| formula | symmetry | functional | remark | energy of formation [eV/atom] |
|---|---|---|---|---|
| LaCu | Pm-3m, No. 221 | PET-OMAD-S (machine-learned potential) | - | -0.21 |
| ReSnTe4 | P3m1 | LDA | doubtful: it includes the strain energy of another functional's geometry | 0.17 |
| ordered W0.5Mo0.5S0.25Te1.75 | Cm, No. 8 | GGA-PBE | doubtful: it includes the strain energy of another functional's geometry | -0.21 |
| TiMoN2 | P-3m1, No. 164 | rev-vdW-DF2 | - | -1.18 |